DFT results

Calculations on the (310) face of ordered Mg$_{0.75}$Hg$_{0.25}$Se in P-43m with r2SCAN+rVV10 (remark: perhaps lowered by a distortion) yield an E$_{surf}$ of 0.64 J/m^2.

Calculations on the (131) face of Ti$_6$C$_5$ in C2/m with r²SCAN yield an E$_{surf}$ of 1.99 J/m^2.